At the r2SCAN level, Ca2Zn2GeSn (P-6m2) shows a near-Fermi-level density of states (DOS, window half-width ≈ 0.2 eV) of 0.194 states/eV per atom, a Voigt–Reuss–Hill shear modulus of 37.71 GPa, a Young's modulus E in the Hill approximation of 90.59 GPa, an elastic tensor component C$_{11}$ of 136.0 GPa, an elastic tensor component C$_{12}$ of 38.57 GPa and an elastic tensor component C$_{13}$ of 23.99 GPa.

According to LDA, Sc$_{4}$PtZnAlGa (#160) has a near-Fermi-level density of states (DOS, window half-width ≈ 0.2 eV) of 0.575 states/eV per atom.

According to r2SCAN, Ba2Pd6GaAs (R-3m) (remark: doubtful: the average over energy may be far from the value at the Fermi level itself, and can even change the other way) has a near-Fermi-level density of states (DOS, window half-width ≈ 0.2 eV) of 0.291 states/eV per atom.

At the optB86b-vdW level, ThCr2Ge2 (I4/mmm) shows a near-Fermi-level density of states (DOS, window half-width ≈ 0.2 eV) of 0.712 states/eV per atom and a largest local spin magnetic moment μ$_{spin}$ of 2.462 Bohr magnetons.